First-principles data

cyclo[CCHCHCHCH] adsorbed on Ir(100) / rev-vdW-DF2 / d_min(C–Ir), adsorbate C to surface Ir: 1.96 Å / maximum C-C bond length within the adsorbate: 1.48 Å / d_max(C-H) within the adsorbate: 1.10 Å